With r2SCAN + harmonic transition-state theory, we obtain for B_i diffusion in hexagonal vanadium aluminium carbide (V2AlC) (P63/mmc, No. 194) (direction of maximum diffusivity, lying in (001), in 1 bar B2H6 + 1 bar H2, extrapolated from the dilute limit ignoring compound formation) (remark: not checked against measurements) a log₁₀ of the permeability Φ (atoms m⁻¹ s⁻¹) at 100 °C of -6.9, a log₁₀ of the permeability Φ (atoms m⁻¹ s⁻¹) at 400 °C of 8.4 and a log₁₀ of the permeability Φ (atoms m⁻¹ s⁻¹) at 800 °C of 15.6.
With r2SCAN on r2SCAN+rVV10 geometries, we obtain for the reaction Si-O + H2 → Si-H + H-O of one molecule with one Si-O bond in amorphous SiO_x (x = 1.5) in a supercell of composition Si44O66 (one typical site, bond length 1.62 Å, attacked Si bound to 3 O and 1 Si, leaving O bound to 2 Si with a bond angle of 148°) (remark: barely checked against measurements; the glass is a bond-switching model; probably about 0.2 eV too low, to judge by coupled cluster on molecules) a TS energy (relative to the isolated molecule and bare glass) of 2.74 eV and an E_a (from the molecule's lowest state next to the bond) of 2.69 eV.
With binary-encounter-Bethe (BEB) theory on G0W0 levels//ωB97X-D3(BJ), we obtain for gaseous AgH (name: silver monohydride) (remark: not checked against measurements) a total ionization cross section at an incident electron energy of 70 eV of 6.35 Å², a total ionization cross section at an incident electron energy of 100 eV of 6.28 Å², a total ionization cross section at an incident electron energy of 200 eV of 5.26 Å², a total ionization cross section at an incident electron energy of 500 eV of 3.28 Å² and a total ionization cross section at an incident electron energy of 1000 eV of 2.04 Å².
With RPBE//r2SCAN+rVV10, we obtain for the reaction H* + H* → H2(g) (recombinative desorption) at two bonded surface atoms (Ga-H and N-H) on otherwise clean GaN(10-10) surface with a lone Si atom in the nearest same-kind top site that isn't bonded to the site (surface supercell of 1.32 nm²) (remark: r2SCAN+rVV10 missed its lab check on barriers) an activation energy barrier (E_a) of 2.40 eV and an E_b,rev referenced to the adsorbed products of 0.79 eV.
With PBE0-D3(BJ)/SMD//B3LYP-D4, we obtain for Si-Ge bond breaking by HF(aq) in SiGe modeled as a Si(GeH3)(OH)2-GeH3 cluster (1 extra explicit H2O, etchant concentration 1 mol/L, stepwise via adduct) (remark: this method missed its lab check; the change with temperature is unreliable; ωB97M-V's barriers for Ge and SiGe are far above those from measured etch rates) a base-10 logarithm of the per-bond Eyring rate in s⁻¹ at 80 °C and an etchant concentration of 1 mol L⁻¹ of -0.8.
Calculations on Ga solute in trigonal ditantalum carbide (Ta2C) (P-3m1, No. 164) (rich limits from the elemental reference phases or the onset of spontaneous vacancy formation, neglecting secondary compound phases) with PBEsol on r2SCAN geometries (remark: the same calculation in r2SCAN missed its lab check) yield an activation energy for Ta-vacancy-mediated diffusion at equilibrium under Ta-rich conditions, referenced to the most stable site of 8.53 eV and an activation energy for Ta-vacancy-mediated diffusion at equilibrium under C-rich conditions, referenced to the most stable site of 7.53 eV.
Calculations on gaseous Nb(CF3)Cl4 (name: tetrachloro(trifluoromethyl)niobium) with G0W0@ωB97X-D3(BJ)//ωB97X-D3(BJ) (remark: not checked against measurements) yield a negative of the energy of occupied level 19 relative to vacuum, counted from the highest, degenerate levels grouped of 37.9 eV and a negative of the energy of occupied level 20 relative to vacuum, counted from the highest, degenerate levels grouped of 40.4 eV.
With r2SCAN ΔSCF on r2SCAN+rVV10 geometries, we obtain for a C atom (bonded to H and 2 O, and to O of the surface) of intact adsorbed HCOOH on bare wurtzite ZnO(10-10) (coverage 0.75 per nm²) (remark: at best metastable, as a reacted form is lower) a binding energy E_b of the carbon 1s level with respect to the vacuum level of the surface without adsorbates (calibrated to one measured line) of 293.92 eV.
Calculations on a gold-for-molybdenum substitution in alpha-molybdic anhydride (under the most favourable growth conditions for the dopant, Δμ_Au = 0 eV and Δμ_Mo = -4.98 eV relative to the elemental phases) with r2SCAN+rVV10 with HSE06 band edges (remark: not checked against measurements) yield an E_form (E_F at midgap) of 5.53 eV.
Calculations on one impact of a neutral 25 eV Ar atom on bare α-quartz SiO2(0001), closed by siloxane bridges (incident along the normal, on a line that passes 1.66 Å from O at the top and 1.59 Å from O 0.2 Å below the top, slab at 0 K, at the moment of the greatest force on the projectile) with PBEsol on r2SCAN geometries (remark: not checked against measurements; one trajectory, not a mean) yield a potential energy V (zero for the slab at rest with the projectile far away) of 7.02 eV.
Calculations on the reaction Ga* + 3 HCl(g) + 2 THF(g) → Ga vacancy holding 3 H + GaCl3(THF)2(g) at a top Ga atom (originally bonded to 3 O) on bare (010) face of beta-phase Ga2O3 (cell area 1.37 nm²) with HSE06-D3(BJ)//r2SCAN+rVV10 (remark: not checked against measurements; the surface is metastable, as it has a lower form) yield an overall reaction energy per atom removed of -5.61 eV.
With one-shot HSE06 on r2SCAN+rVV10 orbitals and geometries, we obtain for a free-standing (001) film of 6 cation layers cut from antipolar orthorhombic (Pbca) ZrO2 (indexed on a 10.1 × 5.3 × 5.1 Å cell, bare, doped with 1 Si for Zr per 53 Å² cell, dopants in the middle layers) (remark: not checked against measurements) an E_sol (α-cristobalite in, m-ZrO2 out) of 2.221 eV per Si.